Calculated properties

We ran r2SCAN shifted to the HSE06 gap on La2(HPO3)3 (Pnma) and found that its refractive index at 589 nm (along a) is 1.72, its refractive index at 589 nm (along b) is 1.70 and its refractive index at 589 nm (along c) is 1.70.